Computed values

Task: estimate the HSE06 result for In2GaAlAsP3 (Cm).
Answer: mass density 4.355 g/cm3, mean nearest-neighbour distance 2.427 Å, unit cell dimension a 13.44 Å, lattice parameter b 4.051 Å, c lattice constant 7.026 Å and conventional unit-cell parameter β 99.79 degrees

Q: What does PBEsol give for HfRuVN3 (hafnium ruthenium vanadium nitride) (Imm2)?
A: The mass density is 9.791 g/cm3, the mean nearest-neighbour distance is 2.041 Å, the unit cell dimension a is 3.120 Å, the lattice parameter b is 3.999 Å, the c lattice constant is 10.13 Å and the average nearest-neighbor distance at the 6-coordinate Ru site is 2.273 Å.